Calculated properties

With r2SCAN+rVV10, we obtain for K2NaSbSe4 [I-42m] a minimum Sb–Se interatomic distance of 2.50 Å, a minimum Na–Se interatomic distance of 2.94 Å and a minimum K–Se interatomic distance of 3.30 Å.

Calculations on Bi4CdSe7 [P-3m1] with r2SCAN+rVV10 yield a minimum Bi–Se interatomic distance of 2.84 Å and a minimum Cd–Se interatomic distance of 2.84 Å.

Calculations on Am4Pd3Cu [Pmm2] with DFT-r2SCAN yield a minimum Pd–Cu interatomic distance of 2.62 Å, a Pd–Pd nearest-neighbor distance of 2.79 Å and a minimum Am–Pd interatomic distance of 3.02 Å.

With r2SCAN+U, we obtain for CaInVF6 [P312] a minimum V–F interatomic distance of 1.95 Å, a minimum Ca–F interatomic distance of 2.26 Å and a minimum In–F interatomic distance of 2.75 Å.

With r2SCAN+rVV10, we obtain for C14H15NO2 [P-1] a minimum C–H interatomic distance of 1.08 Å, a minimum C–O interatomic distance of 1.36 Å, a minimum C–N interatomic distance of 1.37 Å and a C–C nearest-neighbor distance of 1.38 Å.

Calculations on CaMnN2 [Pnma] with DFT-r2SCAN yield a minimum Mn–N interatomic distance of 1.68 Å and a minimum Ca–N interatomic distance of 2.47 Å.

With DFT-r2SCAN, we obtain for Sr2PdAg [P2_1/m] a minimum Pd–Ag interatomic distance of 2.83 Å and a minimum Sr–Pd interatomic distance of 3.23 Å.

Calculations on C11H11N3O2S [P-1] with r2SCAN+rVV10 yield a minimum H–N interatomic distance of 1.05 Å, a minimum C–H interatomic distance of 1.08 Å, a minimum C–N interatomic distance of 1.33 Å, a C–C nearest-neighbor distance of 1.38 Å and a minimum O–S interatomic distance of 1.43 Å.